Calculated properties

[r²SCAN-D4/SMD//B3LYP-D4] Si–O scission in Si(OH)F2-OH by HF(aq), 3 added explicit waters, c(etchant) = 1 mol/L, along the associative path (remark: this method missed its lab check; in ωB97M-V/SMD it lies below a neighboring minimum, so is no barrier from that side): Gibbs free energy of the second transition state (H transfer) relative to the separated reactants at 25 °C = 3.1 kJ/mol